Calculated properties

monoclinic ZnBaH2O2At2 (Cm) / HSE / density 5.586 g cm⁻³ / mean nearest-neighbour distance 1.755 angstrom / a 13.34 angstrom / lattice constant b 4.482 angstrom / cell parameter along the c axis 6.955 angstrom / interaxial angle β in the conventional cell 110.1 deg
trigonal Bi2STeI2 (P3m1) / HSE06+D3 / density 6.380 g cm⁻³ / mean nearest-neighbour distance 2.997 angstrom / a 4.243 angstrom / cell parameter along the c axis 13.88 angstrom / average I-site bond length (3 nearest neighbors) 3.236 angstrom
Li3N (Pm-3m), -2% uniaxial strain along [001] / r²SCAN / density 1.018 g cm⁻³ / mean nearest-neighbour distance 1.915 angstrom / shortest N–neighbor distance in the first coordination shell 1.894 angstrom / first-shell N bond distance (max.) 1.936 angstrom / mean ε_trans 0.176 %; vs expt.: unstrained Li3N (phase not stated): density 1.27 g/cm³ (hexagonal)
ZrP (Fm-3m) / r²SCAN / density 5.478 g cm⁻³ / mean nearest-neighbour distance 2.646 angstrom / a 5.292 angstrom / average P-site bond length (6 nearest neighbors) 2.646 angstrom; vs expt.: density 5.43 g/cm³ (α, X-ray), a = 5.244 Å (α, NaCl type, may contain oxygen)
triclinic ordered Ba1.5Ca2.5Cd (P1) / r²SCAN / density 3.241 g cm⁻³ / mean nearest-neighbour distance 3.375 angstrom / a 7.396 angstrom / lattice constant b 7.743 angstrom / cell parameter along the c axis 8.087 angstrom / average bond length from Ca to its 2 closest atoms 3.362 angstrom
monoclinic Cu4SiGeTe6 (Cm) / r²SCAN / density 5.867 g cm⁻³ / mean nearest-neighbour distance 2.548 angstrom / a 7.290 angstrom / lattice constant b 12.58 angstrom / cell parameter along the c axis 7.290 angstrom / interaxial angle β in the conventional cell 108.4 deg
Sb2SiO5 (Cmc21) / GGA-PBEsol / density 5.442 g cm⁻³ / mean nearest-neighbour distance 1.830 angstrom / a 15.33 angstrom / lattice constant b 5.265 angstrom / cell parameter along the c axis 5.316 angstrom / average Sb-site bond length (6 nearest neighbors) 2.321 angstrom
hexagonal AuTi4AsO2 (P-6m2) / r²SCAN / density 7.760 g cm⁻³ / mean nearest-neighbour distance 2.259 angstrom / a 3.185 angstrom / cell parameter along the c axis 12.07 angstrom / average O-site bond length (6 nearest neighbors) 2.124 angstrom
cubic Zn3MnSe4 (P-43m) / r²SCAN / density 4.995 g cm⁻³ / mean nearest-neighbour distance 2.506 angstrom / a 5.734 angstrom / average bond length from Zn to its 4 closest atoms 2.501 angstrom
MgHgTe2 (P3m1) / r²SCAN / density 5.748 g cm⁻³ / mean nearest-neighbour distance 2.815 angstrom / a 4.616 angstrom / cell parameter along the c axis 7.516 angstrom / average Mg-site bond length (4 nearest neighbors) 2.804 angstrom
orthorhombic LiKSe (Pnma) / r²SCAN / density 2.874 g cm⁻³ / mean nearest-neighbour distance 2.835 angstrom / a 7.849 angstrom / lattice constant b 4.538 angstrom / cell parameter along the c axis 8.112 angstrom / average bond length from Se to its 4 closest atoms 2.755 angstrom
tetragonal ordered Mg0.8Cd0.2O (I4/m) / r²SCAN / density 4.735 g cm⁻³ / mean nearest-neighbour distance 2.067 angstrom / a 6.840 angstrom / cell parameter along the c axis 4.342 angstrom / average Cd-site bond length (6 nearest neighbors) 2.261 angstrom
orthorhombic AuAg3Ca4Sb4 (Imm2) / r²SCAN / density 6.282 g cm⁻³ / mean nearest-neighbour distance 2.920 angstrom / a 4.698 angstrom / lattice constant b 16.18 angstrom / cell parameter along the c axis 8.124 angstrom / average Sb-site bond length (3 nearest neighbors) 2.711 angstrom
hexagonal InTi2 (P6_3/mmc) / r²SCAN / density 6.338 g cm⁻³ / mean nearest-neighbour distance 2.770 angstrom / a 4.732 angstrom / cell parameter along the c axis 5.690 angstrom / average In-site bond length (11 nearest neighbors) 2.942 angstrom
monoclinic Nb2TaS6H3 (Cm) / r²SCAN+D3(BJ) / density 5.191 g cm⁻³ / mean nearest-neighbour distance 2.214 angstrom / a 5.756 angstrom / lattice constant b 9.969 angstrom / cell parameter along the c axis 6.555 angstrom / interaxial angle β in the conventional cell 107.0 deg
Zr2SSeTe2 (P3m1) / rVV10 / density 5.408 g cm⁻³ / mean nearest-neighbour distance 2.748 angstrom / a 3.890 angstrom / cell parameter along the c axis 12.86 angstrom / average distance from the Zr site to its first coordination shell 2.746 angstrom
trigonal Au2MgSrGe2 (P-3m1) / r²SCAN / density 8.506 g cm⁻³ / mean nearest-neighbour distance 2.750 angstrom / a 4.434 angstrom / cell parameter along the c axis 7.467 angstrom / average Au-site bond length (3 nearest neighbors) 2.577 angstrom
orthorhombic Zn3MgSe3Te (Pmm2) / HSE / density 4.783 g cm⁻³ / mean nearest-neighbour distance 2.521 angstrom / a 4.159 angstrom / lattice constant b 4.160 angstrom / cell parameter along the c axis 11.74 angstrom / average Mg-site bond length (4 nearest neighbors) 2.570 angstrom
Sc2SnO (R-3m) / r²SCAN / density 5.555 g cm⁻³ / mean nearest-neighbour distance 2.441 angstrom / a 3.314 angstrom / cell parameter along the c axis 21.18 angstrom / average O-site bond length (6 nearest neighbors) 2.241 angstrom
tetragonal NiAuMn (I4mm) / r²SCAN (remark: not the ground state) / density 12.18 g cm⁻³ / mean nearest-neighbour distance 2.571 angstrom / a 3.070 angstrom / cell parameter along the c axis 8.983 angstrom / average Mn-site bond length (12 nearest neighbors) 2.748 angstrom
triclinic As3P (P-1) / r²SCAN+D3(BJ) / density 4.727 g cm⁻³ / mean nearest-neighbour distance 2.349 angstrom / a 5.765 angstrom / lattice constant b 5.816 angstrom / cell parameter along the c axis 5.818 angstrom / average bond length from P to its 3 closest atoms 2.350 angstrom
tetragonal CuRu2Mo (I4/mmm) / GGA-PBEsol / density 11.18 g cm⁻³ / mean nearest-neighbour distance 2.639 angstrom / a 3.867 angstrom / cell parameter along the c axis 7.182 angstrom / average Ru-site bond length (12 nearest neighbors) 2.671 angstrom
monoclinic SnCdAu2S3Se (Cm) / HSE / density 6.439 g cm⁻³ / mean nearest-neighbour distance 2.401 angstrom / a 8.388 angstrom / lattice constant b 8.153 angstrom / cell parameter along the c axis 7.266 angstrom / interaxial angle β in the conventional cell 123.8 deg
monoclinic Cr2PbI6 (C2/m) / r²SCAN+rVV10 / density 5.447 g cm⁻³ / mean nearest-neighbour distance 2.840 angstrom / a 17.57 angstrom / lattice constant b 4.307 angstrom / cell parameter along the c axis 8.847 angstrom / interaxial angle β in the conventional cell 102.4 deg
orthorhombic MgAgEu2 (Amm2) / GGA-PBEsol / density 6.292 g cm⁻³ / mean nearest-neighbour distance 3.088 angstrom / a 4.848 angstrom / cell parameter along the c axis 12.12 angstrom / average Eu-site bond length (7 nearest neighbors) 3.321 angstrom
In2Al2P3As (R3m) / r²SCAN / density 3.960 g cm⁻³ / mean nearest-neighbour distance 2.444 angstrom / a 4.053 angstrom / cell parameter along the c axis 39.92 angstrom / average Al-site bond length (4 nearest neighbors) 2.426 angstrom
LiS2 (P21/c) / HSE / density 1.927 g cm⁻³ / mean nearest-neighbour distance 2.136 angstrom / a 5.927 angstrom / lattice constant b 6.131 angstrom / cell parameter along the c axis 8.748 angstrom / interaxial angle β in the conventional cell 129.6 deg
orthorhombic AlIn5Sb6 (Pmm2) / r²SCAN / density 5.396 g cm⁻³ / mean nearest-neighbour distance 2.781 angstrom / a 4.592 angstrom / lattice constant b 13.78 angstrom / cell parameter along the c axis 6.475 angstrom / average Sb-site bond length (4 nearest neighbors) 2.811 angstrom
rhombohedral SnCuPTe (R3m) / r²SCAN / density 5.496 g cm⁻³ / mean nearest-neighbour distance 2.401 angstrom / a 4.172 angstrom / cell parameter along the c axis 20.49 angstrom / average distance from the P site to its first coordination shell 2.223 angstrom
monoclinic InHgSbS (Cm) / r²SCAN / density 6.286 g cm⁻³ / mean nearest-neighbour distance 2.617 angstrom / average bond length from Hg to its 4 closest atoms 2.738 angstrom
hexagonal LiCsTe (P-6m2) / r²SCAN / density 3.910 g cm⁻³ / mean nearest-neighbour distance 3.175 angstrom / a 4.814 angstrom / cell parameter along the c axis 5.659 angstrom / average Te-site bond length (3 nearest neighbors) 2.779 angstrom
trigonal InPbCsCl6 (P312), -1.6% uniaxial strain parallel to [11-20] / HSE / density 3.267 g cm⁻³ / mean nearest-neighbour distance 2.687 angstrom / shortest Pb–neighbor distance in the first coordination shell 2.892 angstrom / first-shell Pb bond distance (max.) 2.919 angstrom / mean ε_trans 0.693 %